1. hexagonal HfZrCSe (P6₃mc): DFT (r2SCAN) N(E) within ~0.2 eV of E_F 0.183 states/eV per atom
2. Re3S2SeTe3 (Cm), at 6 GPa: r2SCAN+D3(BJ)-ATM N(E) within ~0.2 eV of E_F 0.421 states/eV per atom